- rock-salt RbF, neutral point defect Va_F, neutral, unpaired electrons: 1: RPA+ on HSE06's orbitals (remark: not checked against measurements) formation energy (against half a free F2 molecule) 6.50 eV
- BaF2, Frenkel pair of F, fluorite-type: RPA+ on r2SCAN's orbitals formation energy (far apart and fully charged) 1.89 eV
- HfO2, neutral O vacancy (on the site with bonds of Hf 2.04, Hf 2.05, Hf 2.14 Å), monoclinic, charge 0: RPA+ on r2SCAN's orbitals (remark: this method missed its lab check) formation energy (against half a free O2 molecule) 6.86 eV
- rock-salt KCl, pair of cation and anion vacancies (Schottky defect): r2SCAN formation energy (far apart and fully charged) 2.33 eV
- rock-salt KF, neutral point defect Va_F, neutral, unpaired electrons: 1: RPA+ on HSE06's orbitals (remark: not checked against measurements) formation energy (against half a free F2 molecule) 6.70 eV
- rock-salt LiI, neutral point defect Va_I, neutral, unpaired electrons: 1: RPA+ on r2SCAN's orbitals (remark: this method missed its lab check) formation energy (against half a free I2 molecule) 4.22 eV
- SrTe, Schottky pair, rock-salt: r2SCAN (remark: not checked against measurements) formation energy (far apart and fully charged) 4.80 eV
- ordered crystalline InGaZnO4, neutral point defect Va_O (on the site with bonds of Ga 1.94, In 2.21, In 2.21, In 2.23 Å), neutral: RPA+ on HSE06's orbitals (remark: this method missed its lab check) formation energy (against half a free O2 molecule) 5.09 eV
- rock-salt SrO, pair of cation and anion vacancies (Schottky defect): RPA+ on HSE06's orbitals (remark: not checked against measurements) formation energy (far apart and fully charged) 5.40 eV
- bixbyite Sc2O3, neutral point defect Va_O, neutral: CCSD(T) embedded in RPA+ (remark: this method missed its lab check) formation energy (against half a free O2 molecule) 7.35 eV
- LiCl, neutral Cl vacancy, rock-salt, charge 0, unpaired electrons: 1: HSE06 (remark: this method missed its lab check) formation energy (against half a free Cl2 molecule) 4.73 eV
- fluorite-type SrF2, neutral point defect Va_F, neutral, unpaired electrons: 1: CCSD(T) embedded in RPA+ (remark: not checked against measurements) formation energy (against half a free F2 molecule) 7.12 eV